## Mg5NiO6 (C2/m)
rigid-ion Morse (force field) results
softest optical mode frequency at q = 0 (negative if unstable): 201.6 cm^-1